Compound; Space group; Theory; Remark; Energy of mixing from InAs and InSb in the F-43m structure [meV/atom]
In4SbAs3; P-43m; r2SCAN; -; 19.69
ordered InSb0.75As0.25; P-43m, cubic; PBE; doubtful: it includes the strain energy of another functional's geometry; 14.69
In2SbAs; P-4m2; HSE06; doubtful: it includes the strain energy of another functional's geometry; 21.91